DFT results

Q: What does r2SCAN+U give for Ca<sub>2</sub>MoNbO<sub>6</sub> (space group P2<sub>1</sub>/c, No. 14)?
A: The density ρ is 4.95 g cm⁻³ and the energy relative to competing phases is -33 meV/atom.

Q: What does r2SCAN meta-GGA give for Zr4Mo (space group C2/m)?
A: The density ρ is 7.15 g cm⁻³, the energy relative to competing phases is 102 meV/atom, the cohesive energy E<sub>c</sub> is 5.62 eV/atom and the DOS at E<sub>F</sub> is 0.97 per eV per atom.